Simulation summary

rev-vdW-DF2 run on orthorhombic C3Hf2Zr (space group Cmmm) (remark: doubtful: it includes the strain energy of another functional's geometry) finished: formation enthalpy = -1.1 eV/atom
SevenNet-l3i5 (machine-learned potential) run on Ga2AsSb (space group P3m1) finished: formation enthalpy = -0.2 eV/atom
LDA run on Pd3Ag3Sn2 (space group Pmm2) (remark: doubtful: it includes the strain energy of another functional's geometry) finished: formation enthalpy = -0.2 eV/atom
r²SCAN run on rhombohedral ordered Sn0.2Ge0.1Si0.7 (space group R3m) finished: formation enthalpy = 0.1 eV/atom